DFT results

the reaction SiHN(CH3)2* → N(CH3)2* + SiH* on Si/Ti-terminated C54-TiSi2(131) (axes a < b < c) was studied in harmonic transition-state theory on rev-vdW-DF2 (remark: this method missed its lab check on barriers), where its log10 of the forward rate constant in s⁻¹ (200 °C) equals 10.6, its log10 of the forward rate constant in s⁻¹ (300 °C) equals 11.1, its log10 of the forward rate constant in s⁻¹ (400 °C) equals 11.5 and its log10 of the backward rate constant in s⁻¹ (300 °C, per site at unit coverages) equals 10.0.

Within harmonic transition-state theory on RPBE//rev-vdW-DF2, the reaction AlH2(Cp)* → AlH2* + (Cp)* on Al/Rh-terminated RhAl(110) is found to have a log10 of the forward rate constant in s⁻¹ (200 °C) of 11.0, a log10 of the forward rate constant in s⁻¹ (300 °C) of 11.5, a log10 of the forward rate constant in s⁻¹ (400 °C) of 11.9, a log10 of the backward rate constant in s⁻¹ (300 °C, per site at unit coverages) of 9.8 and a log10 of the reaction probability per collision from the gas (300 °C) of 0.0.

the reaction Mo((CH3)3CN)2(N(CH3)2)2* → Mo((CH3)3CN)2(CH3NCH2)(N(CH3)2)* + H* on Mo(110) precovered with 24.0 B per nm² (1.75 nm² cell) was studied in harmonic transition-state theory on rev-vdW-DF2 (remark: this method missed its lab check on clean surfaces' barriers; the barrier may be too high, as the path starts above the reactants' lowest state; the search may have missed a lower arrangement of the layer), where its log10 of the forward rate constant in s⁻¹ (200 °C) equals -3.5, its log10 of the forward rate constant in s⁻¹ (300 °C) equals -0.6, its log10 of the forward rate constant in s⁻¹ (400 °C) equals 1.4, its log10 of the backward rate constant in s⁻¹ (300 °C, per site at unit coverages) equals -3.2 and its log10 of the reaction probability per collision from the gas (300 °C) equals 0.0.

Within harmonic transition-state theory on optB88-vdW//rev-vdW-DF2, *CH3OH → *CH2OH + *H over Ir(111) (remark: the same calculation in rev-vdW-DF2 missed its lab check on barriers) is found to have a log10 of the forward rate constant in s⁻¹ (200 °C) of 5.9, a log10 of the forward rate constant in s⁻¹ (300 °C) of 7.1, a log10 of the forward rate constant in s⁻¹ (400 °C) of 8.0, a log10 of the backward rate constant in s⁻¹ (300 °C, per site at unit coverages) of 5.7 and a log10 of the reaction probability per collision from the gas (300 °C) of -3.4.